Q: What does DFT-LDA give for In_As^{0} (next to 3 Al and 1 In) in In3GaAlAs5 in Cm (30-atom cell, chemical potentials of the pure elements) (remark: doubtful: it includes the strain energy of another functional's geometry)?
A: The defect formation energy is 2.38 eV.

Task: estimate the DFT (PBE) result for V_Sn^{0} in spinel Cd2SnO4 (28-atom cell, chemical potentials of the pure elements) (remark: doubtful: it includes the strain energy of another functional's geometry).
Answer: defect formation energy 9.05 eV

Task: estimate the DFT-LDA result for V_Zr^{0} (site 1 of 2) in ordered Hf0.25Zr0.75O2 in P-42m (24-atom cell, chemical potentials of the pure elements) (remark: doubtful: it includes the strain energy of another functional's geometry).
Answer: defect formation energy 17.50 eV

Q: What does DFT (PBE) give for V_N^{0} (next to 1 Al, 1 Ga and 2 Sc) in ScGaAl2N4 in Pm ((010) biaxial strain ε = +3% ({11-20} in hexagonal indices), 32-atom cell, elemental reference states) (remark: doubtful: it includes the strain energy of another functional's geometry)?
A: The defect formation energy is 3.28 eV.